Computed values

MgLaRu2Ge2 (P4mm) was studied in PBEsol, where its ρ(300 K) equals 62.8 micro-ohm cm.

K2In2Si3GeO12 (P1) was studied in r2SCAN+D3(BJ), where its direction-averaged optical dielectric constant equals 3.010 and its mean long-wavelength refractive index equals 1.735.